Calculated properties

According to HSE06, interstitial H near the interface of amorphous Al2O3 on amorphous In3GaZn2O8 (0.2 Å into the amorphous Al2O3 from interface 2, bonded to 1 O at charge +1, bonded to 1 Ga at charge -1) (remark: one site in one model; one charge is only metastable; this method missed its lab check) has a transition level above valence band of amorphous In3GaZn2O8 (+1/-1) of 3.35 eV, a transition level below conduction band of amorphous In3GaZn2O8 (+1/-1) of -1.09 eV, a transition level above valence band of amorphous Al2O3 (+1/-1) of 3.86 eV and a transition level below conduction band of amorphous Al2O3 (+1/-1) of 1.58 eV.
At the HISS level, an O vacancy with added 2 H near the interface of amorphous HfO2 on amorphous In3GaZn2O8 (6.4 Å into the amorphous In3GaZn2O8 from interface 1) (remark: one site in one model; the glass itself may hold the carrier; the passivant doesn't stay bonded at the defect; the same calculation in HSE06 missed its lab check) shows a transition level above valence band of amorphous In3GaZn2O8 (+4/+2) of 3.11 eV.